Relaxed structures from a DFT study of a Ga vacancy near the interface of HfO2 on GaAs(110)

They can include metastable forms and reference structures, such as a clean host or a free molecule. Learned potentials proposed many of the starting structures, and made any amorphous part.

A periodic cell (As48Ga47H4Hf39O78, charge -2, net moment 1 μB), relaxed in HSE06:
216
Lattice="11.3358 0 0 0 12.0234 0 -0.0142 0.5917 27.5038" pbc="T T T"
As 7.048 0.106 0.032
Ga 8.195 2.261 0.142
As 1.165 0.184 0.336
As 6.891 4.371 0.31
As 1.3 4.022 0.422
Ga 2.819 2.032 0.467
Ga 8.697 10.371 0.499
Ga 8.473 6.186 0.649
As 1.336 8.182 0.665
As 7.307 8.341 0.692
Ga 2.517 6.089 0.784
As 4.099 10.263 2.119
Ga 5.76 0.057 2.227
As 9.798 2.199 2.221
Ga 11.332 0.242 2.443
As 4.307 2.105 2.428
Ga 11.295 4.112 2.45
Ga 5.602 4.201 2.414
As 4.283 6.247 2.463
Ga 5.575 8.379 2.498
As 9.947 6.168 2.566
Ga 11.309 8.213 2.611
As 9.964 10.247 2.572
Ga 8.483 2.17 4.311
Ga 2.953 10.251 4.278
As 1.446 0.201 4.44
As 7.068 0.177 4.35
Ga 2.9 2.17 4.428
As 1.459 4.173 4.404
As 7.055 4.171 4.415
Ga 2.849 6.216 4.453
Ga 8.448 6.181 4.487
As 1.479 8.245 4.523
As 7.063 8.213 4.467
Ga 8.478 10.221 4.5
As 9.922 2.193 6.34
Ga 0.021 0.197 6.439
Ga 5.686 0.172 6.365
Ga 0.018 4.191 6.382
Ga 5.67 4.185 6.439
As 4.238 10.218 6.408
As 4.269 2.175 6.469
As 4.271 6.2 6.473
As 9.927 6.199 6.453
Ga 0.028 8.206 6.487
Ga 5.669 8.226 6.463
As 9.943 10.207 6.484
Ga 8.515 2.192 8.351
As 1.455 4.2 8.377
As 7.089 4.191 8.448
Ga 2.841 10.222 8.425
As 7.114 12.194 8.37
As 1.406 0.189 8.491
Ga 2.845 2.174 8.461
Ga 2.869 6.204 8.482
Ga 8.512 6.2 8.451
As 1.443 8.194 8.499
As 7.094 8.214 8.47
Ga 8.547 10.197 8.493
As 9.977 2.211 10.336
Ga 5.679 12.197 10.344
Ga 0.068 4.207 10.364
Ga 5.634 4.187 10.439
As 4.24 2.163 10.484
As 4.263 6.218 10.519
As 9.933 6.182 10.452
Ga 0.061 8.151 10.522
Ga 5.652 8.245 10.45
As 4.197 10.227 10.466
As 9.999 10.168 10.512
Ga 0.028 12.216 10.544
As 7.285 12.191 12.215
Ga 8.503 2.286 12.255
As 1.53 4.177 12.331
As 7.031 4.199 12.444
Ga 8.391 6.22 12.36
As 7.028 8.238 12.458
Ga 8.579 10.127 12.502
Ga 2.743 10.217 12.494
Ga 2.918 2.135 12.585
Ga 2.98 6.151 12.649
As 1.457 8.12 12.573
As 1.366 12.239 12.65
Ga 5.687 12.104 13.949
As 10.026 2.349 14.204
Ga 0.003 4.507 14.155
As 9.676 6.245 14.411
Ga 11.186 8.2 14.431
As 4.162 10.237 14.412
Ga 5.701 4.16 14.538
Ga 5.65 8.25 14.512
As 4.349 2.062 14.571
Ga 11.13 12.237 14.645
As 9.8 10.198 14.686
As 4.302 6.185 14.753
H 8.983 2.421 15.298
O 1.167 5.07 15.433
O 6.479 11.681 15.615
H 6.607 8.471 15.73
O 7.025 4.122 15.964
O 0.402 8.026 16.323
O 0.083 0.728 16.523
Hf 4.369 11.928 16.638
Hf 8.33 5.619 16.746
Hf 1.567 6.261 16.843
O 8.659 7.899 17.217
O 9.065 3.82 17.315
O 6.531 6.297 17.428
Hf 10.239 9.072 17.352
Hf 7.235 11.615 17.404
O 3.073 1.194 17.475
O 5.853 1.194 17.479
O 2.742 10.758 17.499
Hf 6.919 2.867 17.631
O 3.23 7.492 17.64
O 8.516 1.321 17.68
Hf 10.384 2.33 17.674
O 2.889 4.923 17.72
O 5.084 3.779 17.848
O 5.369 10.517 17.781
O 8.99 10.673 17.83
Hf 4.64 5.943 18.02
O 0.228 5.549 18.051
Hf 1.291 12.191 18.078
O 1.073 2.457 18.219
Hf 3.202 3.021 18.398
Hf 3.702 9.295 18.51
O 8.714 5.957 18.738
O 0.085 10.406 18.674
Hf 7.411 7.573 18.932
O 10.801 0.921 19.138
O 10.62 7.945 19.067
O 5.277 7.754 19.213
O 7.249 11.794 19.496
Hf 9.312 11.695 19.646
O 7.159 3.212 19.663
O 10.416 3.453 19.686
Hf 10.544 5.94 19.654
O 2.16 9.074 19.881
O 7.676 9.289 19.858
O 1.927 0.678 19.998
O 4.33 2.144 20.04
O 4.956 5.225 19.966
O 2.243 3.751 20.055
O 4.209 10.376 20.237
Hf 0.173 9.144 20.394
Hf 0.719 2.407 20.464
Hf 6.283 10.476 20.68
O 7.25 6.826 20.821
O 8.944 1.256 20.99
Hf 5.528 3.443 20.971
Hf 8.773 3.404 20.951
O 0.665 6.383 21.035
O 10.147 10.589 21.095
O 9.401 5.294 21.225
Hf 3.496 0.559 21.251
Hf 5.266 6.777 21.277
O 3.295 7.041 21.386
Hf 2.255 5.171 21.567
O 5.437 12.129 21.604
O 10.05 8.044 21.701
O 5.31 8.807 21.848
Hf 3.132 9.134 21.794
O 0.165 1.29 22.114
O 0.911 3.678 22.124
O 7.222 4.35 22.116
O 4.116 4.293 22.229
O 1.143 8.901 22.238
O 7.574 10.893 22.314
O 2.942 1.837 22.609
Hf 8.171 6.282 22.596
O 3.062 11.044 22.59
O 5.952 2.336 22.704
Hf 9.2 9.565 22.773
Hf 9.67 0.896 22.9
O 9.319 2.997 22.862
Hf 0.193 7.253 23.109
O 5.883 6.499 23.186
O 7.717 8.283 23.312
O 1.777 5.895 23.372
Hf 6.276 12.297 23.4
O 9.98 6.044 23.618
Hf 0.936 2.428 23.796
O 10.026 11.145 23.818
O 3.558 8.624 23.864
Hf 5.73 8.637 23.927
Hf 4.234 3.067 23.968
Hf 7.611 3.202 24.033
O 7.92 1.156 24.063
O 10.248 8.593 24.204
O 5.535 10.613 24.198
O 4.675 1.023 24.53
O 7.816 5.335 24.491
O 10.695 1.445 24.635
Hf 3.422 11.505 24.573
O 1.692 12.507 24.703
O 2.437 3.253 24.825
O 4.022 5.065 24.79
O 0.184 4.225 24.895
O 5.929 3.551 25.018
Hf 5.83 5.69 25.233
O 0.843 7.241 25.17
Hf 2.048 5.31 25.299
O 0.945 9.878 25.282
Hf 9.829 5.098 25.396
Hf 11.302 11.652 25.43
O 5.753 7.622 25.583
Hf 2.562 8.639 25.719
O 8.814 3.396 25.803
Hf 10.751 8.546 26.141
O 3.535 10.293 26.071
O 3.095 6.797 26.417
O 9.701 6.787 26.582
O 10.017 10.422 26.617
H 3.852 2.602 26.802
H 6.433 8.915 26.973

A periodic cell (As48Ga47H4Hf39O78, charge -3), relaxed in HSE06:
216
Lattice="11.3358 0 0 0 12.0234 0 -0.0142 0.5917 27.5038" pbc="T T T"
As 7.038 0.109 0.059
Ga 8.209 2.257 0.107
As 1.149 0.049 0.327
As 6.91 4.362 0.308
As 1.396 4.102 0.419
Ga 8.687 10.35 0.471
Ga 2.637 1.992 0.591
Ga 8.501 6.173 0.633
As 1.345 8.237 0.638
Ga 2.575 6.203 0.721
As 7.322 8.318 0.684
As 4.157 10.25 2.124
As 9.845 2.189 2.187
Ga 5.787 0.059 2.256
Ga 0.012 0.212 2.439
As 4.314 2.103 2.412
Ga 11.328 4.123 2.417
Ga 5.612 4.215 2.394
As 4.314 6.271 2.442
As 9.98 6.177 2.549
Ga 5.637 8.375 2.509
Ga 0 8.233 2.577
As 9.954 10.244 2.557
Ga 8.531 2.188 4.28
Ga 2.97 10.249 4.262
As 1.47 0.202 4.43
As 7.107 0.197 4.359
Ga 2.917 2.179 4.423
As 1.479 4.181 4.389
As 7.075 4.169 4.397
Ga 2.871 6.226 4.424
Ga 8.484 6.175 4.471
As 1.492 8.249 4.507
As 7.106 8.211 4.479
Ga 8.502 10.229 4.5
As 9.949 2.201 6.326
Ga 0.047 0.202 6.433
Ga 5.711 0.178 6.36
Ga 0.049 4.196 6.374
Ga 5.698 4.19 6.426
As 9.954 6.2 6.445
As 4.265 10.22 6.39
As 4.292 2.18 6.458
As 4.292 6.203 6.452
Ga 0.054 8.209 6.48
Ga 5.694 8.226 6.457
As 9.97 10.212 6.48
Ga 8.541 2.195 8.339
As 1.482 4.204 8.369
As 7.113 4.194 8.439
Ga 8.539 6.203 8.444
Ga 2.868 10.224 8.412
As 7.137 12.197 8.362
As 1.432 0.192 8.484
Ga 2.87 2.178 8.453
Ga 2.897 6.208 8.467
As 1.468 8.197 8.492
As 7.118 8.217 8.463
Ga 8.573 10.201 8.489
As 10.004 2.214 10.323
Ga 5.702 12.2 10.338
Ga 0.093 4.21 10.358
Ga 5.658 4.19 10.434
As 9.958 6.185 10.446
Ga 5.676 8.248 10.444
As 4.262 2.166 10.473
As 4.284 6.221 10.505
Ga 0.089 8.155 10.523
As 4.219 10.229 10.456
As 10.023 10.169 10.506
Ga 0.054 12.217 10.543
Ga 8.53 2.29 12.246
As 7.313 12.194 12.195
As 1.549 4.181 12.325
As 7.052 4.198 12.437
Ga 8.413 6.22 12.357
As 7.053 8.24 12.446
Ga 8.605 10.131 12.502
Ga 2.768 10.223 12.495
Ga 2.934 2.133 12.576
Ga 3.002 6.154 12.639
As 1.477 8.125 12.577
As 1.379 12.24 12.654
Ga 5.733 12.112 13.947
As 10.046 2.356 14.197
Ga 0.023 4.518 14.155
As 9.685 6.246 14.412
Ga 11.2 8.198 14.445
As 4.205 10.243 14.396
As 4.372 2.056 14.548
Ga 5.713 4.159 14.537
Ga 5.669 8.238 14.5
As 4.316 6.181 14.732
As 9.816 10.199 14.683
Ga 11.137 12.244 14.669
H 8.999 2.444 15.285
O 1.196 5.1 15.413
O 6.565 11.715 15.581
H 6.643 8.449 15.703
O 7.018 4.114 15.963
O 0.402 8.027 16.325
O 0.082 0.727 16.529
Hf 4.349 11.939 16.631
Hf 8.32 5.625 16.758
Hf 1.571 6.253 16.867
O 8.655 7.906 17.226
O 9.048 3.817 17.314
O 3.053 1.214 17.445
O 6.519 6.287 17.425
Hf 10.245 9.078 17.373
Hf 7.214 11.601 17.403
O 5.834 1.184 17.464
O 2.753 10.777 17.502
Hf 6.908 2.857 17.639
O 3.233 7.469 17.629
O 8.501 1.318 17.709
Hf 10.375 2.333 17.701
O 2.877 4.903 17.74
O 5.374 10.503 17.686
O 5.07 3.763 17.851
O 8.972 10.667 17.857
O 0.198 5.546 18.037
Hf 4.633 5.92 18.045
Hf 1.291 12.197 18.103
O 1.049 2.477 18.214
Hf 3.198 2.992 18.441
Hf 3.719 9.29 18.508
O 0.113 10.402 18.646
O 8.701 5.964 18.737
Hf 7.39 7.58 18.944
O 10.791 0.907 19.147
O 10.636 7.953 19.067
O 5.269 7.728 19.206
O 7.194 11.81 19.51
O 7.138 3.213 19.664
O 10.393 3.451 19.675
Hf 10.53 5.946 19.653
Hf 9.273 11.709 19.665
O 2.18 9.072 19.858
O 7.651 9.285 19.89
O 1.95 0.772 19.983
O 4.933 5.216 19.981
O 4.342 2.124 20.07
O 2.231 3.746 20.078
O 4.306 10.32 20.176
Hf 0.202 9.154 20.4
Hf 0.695 2.416 20.483
O 7.227 6.79 20.803
Hf 6.306 10.509 20.758
Hf 8.751 3.398 20.945
O 8.928 1.275 20.973
Hf 5.501 3.434 20.996
O 0.646 6.356 21.021
O 10.168 10.598 21.075
O 9.379 5.286 21.214
Hf 5.239 6.794 21.289
Hf 3.403 0.565 21.412
O 3.281 7.026 21.37
Hf 2.252 5.189 21.555
O 10.063 8.056 21.676
Hf 3.145 9.216 21.797
O 5.331 8.816 21.881
O 5.272 11.928 21.916
O 0.12 1.315 22.124
O 0.872 3.704 22.136
O 7.197 4.307 22.116
O 4.096 4.316 22.248
O 1.155 8.817 22.224
O 2.655 11.033 22.268
O 7.656 10.963 22.286
Hf 8.144 6.264 22.584
O 2.853 1.923 22.704
O 5.845 2.317 22.735
Hf 9.191 9.575 22.75
Hf 9.608 0.885 22.898
O 9.271 2.986 22.869
Hf 0.174 7.247 23.093
O 5.893 6.462 23.184
O 7.74 8.241 23.243
O 1.77 5.898 23.367
O 9.95 6.038 23.604
Hf 6.153 12.192 23.678
Hf 0.919 2.472 23.805
O 10.017 11.149 23.819
O 3.643 8.7 23.86
Hf 4.193 3.098 23.972
Hf 7.542 3.169 24.001
Hf 5.788 8.631 23.962
O 7.847 1.145 24.071
O 10.228 8.594 24.194
O 7.799 5.297 24.477
O 6.115 10.456 24.533
O 10.667 1.459 24.609
O 4.593 1.038 24.72
O 4.003 5.092 24.815
O 1.684 12.551 24.811
O 2.429 3.25 24.936
O 0.181 4.258 24.907
O 5.893 3.542 25.05
O 0.841 7.28 25.147
Hf 5.84 5.68 25.218
Hf 2.048 5.401 25.3
O 0.897 9.906 25.293
Hf 9.795 5.082 25.366
Hf 11.246 11.685 25.431
O 5.817 7.586 25.609
Hf 2.595 8.841 25.602
O 8.791 3.372 25.797
Hf 3.206 12.351 26.015
Hf 10.759 8.546 26.115
O 3.57 10.476 26.108
O 3.081 6.969 26.349
O 9.71 6.76 26.568
O 9.987 10.424 26.611
H 3.772 2.11 26.946
H 6.432 8.885 26.977

A periodic cell (As96Ga95H8Hf78O156, charge +1), relaxed in HSE06:
433
Lattice="11.3358 12.0234 0 -11.3358 12.0234 0 -0.0142 0.5917 27.5038" pbc="T T T"
As -4.273 12.121 0
Ga -3.14 14.296 0.089
Ga 8.203 14.284 0.092
As -10.082 12.179 0.291
As 1.106 12.247 0.329
As -4.444 16.382 0.297
As 6.917 16.405 0.269
Ga -8.491 14.134 0.445
As 1.132 16.261 0.439
As 1.38 4.153 0.473
Ga 8.673 10.334 0.463
Ga -2.631 10.36 0.486
Ga -2.802 6.17 0.63
As -4 8.307 0.649
Ga -8.676 10.2 0.562
H 2.213 11.252 0.594
Ga -2.856 18.188 0.62
As 7.284 8.303 0.686
As 1.264 20.168 0.715
Ga 2.369 14.246 0.788
Ga 2.599 18.141 0.807
Ga 2.733 6.143 0.858
As 2.008 8.519 1.012
Ga 5.7 12.08 1.998
As -1.53 2.171 2.155
As 3.917 9.861 2.236
Ga -5.48 12.176 2.201
As -1.574 14.213 2.227
As 4.262 14.125 2.301
Ga 0.019 0.227 2.386
Ga -0.026 4.087 2.442
As -7.032 10.225 2.369
As -7.034 14.09 2.43
Ga -5.627 16.094 2.448
Ga 5.667 16.219 2.368
As -1.275 6.206 2.498
Ga -5.641 8.227 2.493
As -1.338 10.194 2.542
Ga -0.072 12.269 2.498
As 4.292 18.221 2.502
As -1.399 22.284 2.541
As 4.386 6.07 2.588
Ga 5.643 8.139 2.553
Ga 0.156 8.243 2.618
Ga -0.136 16.147 2.558
As -1.441 18.204 2.581
Ga -0.1 20.239 2.709
As 6.931 12.123 4.229
Ga 8.443 14.127 4.219
As 1.444 4.11 4.41
Ga -2.811 6.175 4.443
Ga 2.802 10.117 4.432
Ga -8.472 10.227 4.401
As -9.92 12.214 4.422
As -4.246 12.156 4.351
As 1.424 12.181 4.444
Ga -2.831 14.152 4.356
Ga 2.872 14.15 4.423
As 1.446 16.166 4.418
As 7.087 16.175 4.367
Ga 2.858 6.126 4.521
As -4.234 8.175 4.484
As 7.067 8.192 4.523
Ga -2.818 10.182 4.496
Ga 8.451 10.213 4.477
Ga -8.424 14.152 4.453
As -4.247 16.137 4.466
Ga -2.902 18.174 4.533
Ga 2.839 18.203 4.497
As 1.454 20.226 4.556
As 1.427 8.119 4.655
As -1.476 2.129 6.284
Ga 5.648 12.163 6.337
Ga -0.007 0.165 6.44
Ga -0.011 4.121 6.38
As -7.088 10.189 6.427
As 4.225 10.177 6.428
Ga -5.645 12.169 6.374
As -1.406 14.174 6.366
As 4.271 14.186 6.426
Ga 0.01 16.178 6.42
Ga 5.689 16.192 6.413
As -1.436 6.128 6.465
As 4.269 6.148 6.52
Ga -5.665 8.189 6.474
Ga 5.647 8.177 6.507
As -1.4 10.171 6.498
Ga 0.016 12.181 6.48
As -7.068 14.161 6.48
Ga -5.662 16.162 6.475
As -1.414 18.188 6.472
As 4.272 18.195 6.48
Ga -0.01 20.207 6.526
As -1.431 22.213 6.465
Ga -0.038 8.137 6.59
As 7.084 12.161 8.332
Ga 8.488 14.178 8.332
As 1.426 4.153 8.372
Ga -8.513 10.2 8.443
As -4.23 12.168 8.373
Ga -2.827 14.185 8.377
Ga 2.839 14.175 8.45
As 1.453 16.2 8.387
As 7.064 16.176 8.44
Ga -2.857 6.157 8.462
Ga 2.841 6.156 8.516
As -4.25 8.188 8.473
As 1.427 8.154 8.539
As 7.082 8.183 8.488
Ga -2.803 10.173 8.511
Ga 2.814 10.182 8.455
Ga 8.523 10.171 8.495
As -9.951 12.187 8.478
As 1.407 12.187 8.502
Ga -8.506 14.164 8.473
As -4.251 16.181 8.472
Ga -2.837 18.19 8.475
Ga 2.856 18.206 8.497
As 1.429 20.199 8.504
As -1.381 2.187 10.312
Ga -5.674 12.179 10.346
Ga 5.655 12.17 10.325
As -1.363 14.217 10.348
Ga 0.045 4.18 10.367
As -1.421 6.157 10.448
Ga 0.059 16.212 10.378
Ga 5.609 16.186 10.438
As 4.245 6.188 10.535
Ga -5.7 8.229 10.456
Ga 5.633 8.215 10.47
As -1.345 10.149 10.515
As -7.151 10.211 10.469
As 4.185 10.199 10.472
As -7.112 14.165 10.487
As 4.226 14.163 10.469
Ga -5.719 16.183 10.458
As -1.41 18.186 10.459
As 4.251 18.226 10.52
Ga 0.044 20.158 10.531
As -1.355 22.173 10.502
Ga 0.007 24.219 10.54
Ga 0.038 8.125 10.554
Ga 0.016 12.197 10.559
As -4.059 12.179 12.202
As 7.267 12.173 12.186
Ga 8.479 14.292 12.235
As 1.508 4.159 12.334
Ga -2.847 14.296 12.263
As 1.523 16.187 12.336
Ga -2.965 6.205 12.355
As 7.013 16.209 12.432
Ga -2.958 18.228 12.365
As -4.319 8.227 12.455
As 7.015 8.22 12.466
Ga -2.772 10.116 12.504
Ga 8.56 10.112 12.496
Ga -8.607 10.206 12.501
Ga 2.727 10.198 12.505
As -4.317 16.21 12.451
As 1.445 8.104 12.583
As -9.986 12.225 12.639
Ga -8.44 14.145 12.589
Ga 2.901 14.143 12.581
As 1.447 20.135 12.567
Ga 2.958 6.13 12.662
As 1.358 12.222 12.651
Ga 2.964 18.164 12.652
Ga -5.659 12.097 13.931
Ga 5.675 12.092 13.927
As -1.339 2.339 14.188
Ga -0.021 4.495 14.157
As -1.323 14.363 14.209
Ga -0.01 16.52 14.158
As -1.675 6.244 14.402
Ga -0.165 8.197 14.428
As -7.182 10.234 14.414
As 4.153 10.23 14.415
As -1.664 18.266 14.406
Ga -0.16 20.223 14.419
Ga -5.696 8.246 14.51
Ga 5.636 8.242 14.52
Ga -5.646 16.179 14.543
Ga 5.687 16.181 14.53
Ga -0.214 12.233 14.64
Ga 11.116 12.239 14.629
As -6.993 14.079 14.562
As 4.345 14.078 14.556
As -1.548 10.199 14.686
As -1.547 22.222 14.676
As 4.285 6.178 14.76
As 4.289 18.207 14.751
H -2.365 14.424 15.305
H 8.947 14.417 15.277
O 1.147 17.074 15.445
O 1.131 5.047 15.45
O -4.859 11.691 15.601
O 6.473 11.684 15.599
H -4.736 8.462 15.728
H 6.592 8.46 15.739
O -4.313 16.155 15.968
O 7.011 16.161 15.966
O 0.401 8.027 16.318
O 0.405 20.053 16.31
O 0.087 0.756 16.511
O 0.087 12.768 16.523
Hf 4.372 11.946 16.619
Hf -6.963 11.958 16.618
Hf -3.01 5.626 16.734
Hf -3.004 17.647 16.737
Hf 1.581 6.269 16.819
Hf 1.576 18.293 16.821
O -2.67 7.911 17.215
O -2.669 19.933 17.213
O -2.27 3.833 17.302
Hf -1.092 9.082 17.335
O -2.272 15.851 17.321
Hf -1.094 21.106 17.325
O -4.798 6.315 17.446
Hf -4.102 11.623 17.383
Hf 7.235 11.623 17.381
O -4.795 18.334 17.438
O -8.591 10.787 17.483
O 2.74 10.779 17.491
O -8.247 13.246 17.474
O -5.467 13.232 17.468
O 3.089 13.237 17.476
O 5.866 13.233 17.46
Hf -0.939 2.349 17.642
O 3.244 7.513 17.634
Hf -4.406 14.904 17.633
Hf 6.93 14.901 17.624
O 3.248 19.532 17.635
O 2.905 4.938 17.705
O -2.79 13.343 17.71
O 8.538 13.35 17.695
Hf -0.937 14.371 17.652
O 2.904 16.958 17.702
O -5.957 10.535 17.78
O 5.374 10.534 17.783
O -2.357 10.668 17.822
O 8.985 10.676 17.817
O -6.235 15.819 17.866
O 5.101 15.819 17.885
Hf 4.645 5.963 18.012
Hf 4.642 17.983 18.015
O 0.274 5.583 18.078
Hf -10.031 12.228 18.061
Hf 1.306 12.223 18.07
O 0.259 17.595 18.066
O 1.086 2.491 18.211
O 1.089 14.506 18.215
Hf -8.124 15.073 18.392
Hf 3.208 15.066 18.39
Hf -7.628 9.323 18.472
Hf 3.703 9.319 18.489
O -2.603 5.971 18.737
O 0.069 10.447 18.679
O -2.603 17.995 18.736
O 0.079 22.472 18.662
Hf -3.9 7.591 18.924
Hf -3.906 19.61 18.923
O -0.515 0.966 19.13
O -0.709 7.973 19.072
O -0.509 12.989 19.143
O -0.694 19.993 19.055
O -6.05 7.777 19.233
O 5.284 7.771 19.224
O -4.075 11.817 19.491
O 7.259 11.814 19.482
Hf -0.779 5.963 19.648
Hf -2.006 11.733 19.59
Hf 9.325 11.734 19.596
Hf -0.779 17.987 19.646
O -0.911 3.495 19.678
O -4.172 15.258 19.672
O 7.166 15.26 19.663
O -0.897 15.514 19.697
O 2.157 9.093 19.879
O -3.661 9.294 19.892
O 7.678 9.294 19.874
O 2.162 21.12 19.862
O -9.397 12.734 19.99
O 1.935 12.729 20.003
O -6.403 17.267 19.983
O 4.907 17.281 19.995
O 2.253 3.784 20.059
O -6.995 14.194 20.056
O 4.327 14.186 20.062
O 2.246 15.803 20.051
O -7.129 10.386 20.215
O 4.199 10.41 20.229
Hf 0.723 2.443 20.439
Hf 0.171 9.188 20.378
Hf 0.171 21.218 20.362
Hf 0.731 14.456 20.456
Hf -5.063 10.511 20.639
Hf 6.283 10.504 20.645
O -4.076 6.839 20.822
O -4.078 18.851 20.817
Hf -2.551 3.424 20.931
Hf -2.551 15.448 20.932
O -2.378 13.305 20.984
O 8.951 13.31 20.975
Hf -5.802 15.501 20.973
Hf 5.534 15.497 20.952
O 0.663 6.404 21.077
O -1.212 10.628 21.078
O 0.675 18.399 21.063
O -1.199 22.651 21.071
O -1.92 5.314 21.235
Hf 5.271 6.818 21.25
Hf 3.506 12.591 21.243
O -1.927 17.337 21.23
Hf 5.272 18.863 21.245
Hf -7.845 12.644 21.253
O 3.294 7.063 21.408
O 3.301 19.112 21.459
Hf 2.276 5.183 21.578
O -5.914 12.13 21.618
O 5.444 12.148 21.602
Hf 2.288 17.201 21.563
O -1.282 8.074 21.701
Hf -8.212 9.186 21.739
O -1.271 20.089 21.674
O 5.305 8.839 21.844
Hf 3.132 9.158 21.768
O -6.049 8.857 21.881
O 0.179 1.312 22.091
O 0.906 3.715 22.129
O 0.191 13.333 22.124
O -4.109 16.374 22.122
O 7.227 16.388 22.113
O 0.987 15.698 22.165
O 4.111 16.296 22.245
O 1.144 20.96 22.224
O 1.136 8.942 22.252
O -3.807 10.878 22.336
O 7.571 10.904 22.308
O -7.222 16.32 22.258
Hf -3.15 6.285 22.576
O -8.275 11.082 22.567
O 3.076 11.053 22.589
O -8.434 13.912 22.611
Hf -3.157 18.312 22.583
Hf -2.161 9.613 22.713
O 2.956 13.835 22.668
O -5.397 14.362 22.723
O 5.965 14.373 22.708
Hf -2.136 21.622 22.724
O -2.009 3.019 22.856
Hf 9.686 12.946 22.865
Hf -1.65 12.963 22.872
O -2.006 15.04 22.858
Hf 0.204 19.287 23.05
Hf 0.213 7.259 23.061
O -5.455 6.534 23.174
O -5.443 18.541 23.174
O -3.598 8.296 23.325
O -3.597 20.32 23.3
O 1.78 5.929 23.399
Hf -5.072 12.301 23.407
Hf 6.303 12.305 23.385
O 1.799 17.94 23.388
O -1.338 6.087 23.632
O -1.33 18.085 23.62
Hf 0.97 2.437 23.755
O -1.29 11.158 23.79
Hf 1.006 14.42 23.805
O -1.294 23.186 23.791
Hf -5.535 8.677 23.909
O 3.569 8.653 23.864
Hf 5.774 8.656 23.898
O -7.805 8.857 23.951
O -3.413 13.183 24.044
Hf -7.106 15.091 23.98
Hf 4.257 15.085 23.954
Hf -3.737 15.23 24.003
Hf 7.606 15.231 24.001
O 7.942 13.192 24.053
O -1.131 8.623 24.198
O 5.547 10.628 24.197
O -1.086 20.635 24.168
O -5.792 10.628 24.303
O -3.514 5.341 24.475
O -6.735 12.999 24.496
O -3.504 17.359 24.484
O -0.604 1.466 24.613
Hf -7.909 11.401 24.555
Hf 3.476 11.516 24.552
O 4.714 13.064 24.566
O -0.61 13.485 24.637
O -9.611 12.446 24.678
O 1.697 12.45 24.716
O 2.434 3.258 24.849
O 4.019 5.078 24.81
O 4.016 17.093 24.779
O 0.199 4.26 24.929
O 0.229 16.243 24.907
O 2.498 15.209 24.961
O -5.404 15.583 25.019
O 5.932 15.594 25.026
O 0.878 7.309 25.23
Hf -5.501 17.731 25.198
Hf 5.833 17.737 25.171
O 0.875 19.312 25.168
Hf 2.051 5.309 25.313
Hf 2.051 17.294 25.27
O 0.948 21.903 25.332
Hf -1.509 5.101 25.38
O 0.949 9.856 25.428
Hf -0.056 11.664 25.388
Hf -1.495 17.118 25.373
Hf -0.031 23.708 25.392
O -5.649 7.645 25.558
O 5.739 7.641 25.563
Hf 2.638 8.638 25.67
Hf 2.536 20.584 25.666
O -2.52 3.389 25.794
O -2.502 15.415 25.791
Hf -0.605 8.573 26.015
O 3.545 10.325 26.074
Hf -0.62 20.604 26.067
O -7.93 10.332 26.309
O 3.084 18.804 26.436
O 3.11 6.831 26.458
O -1.58 6.791 26.574
O -1.311 10.428 26.614
O -1.616 18.816 26.563
O -1.345 22.456 26.588
H -7.438 14.69 26.799
H -4.906 8.847 26.952
H 6.373 8.846 26.992
As 7.024 12.686 27.404
